Simulation summary

Crystal  Space group  Functional  Shear modulus [GPa]  Young's modulus [GPa]
cubic MgHfIr2  Fm-3m  r2SCAN  108  276